Task: estimate the DD-PBE0 on HSE06 geometries result for vanadium (V, which isn't a vacancy) on Ga's site in zinc-blende GaAs (F-43m) (charge -1, spin 3/2, about C3v symmetry, nucleus: As with 4 Ga at 2.44 to 2.45 Å, 6.31 Å from the atom with the most spin, mean of 3 alike) (remark: rough, as it's sensitive to the k-mesh).
Answer: arsenic-75 quadrupolar coupling constant CQ -12.6 MHz